Simulation summary

Crystal; Symmetry; Theory; Mean distance between the aluminum site and the 8 closest atoms [Å]
W₅Ta₂Al; Pm; r2SCAN; 2.783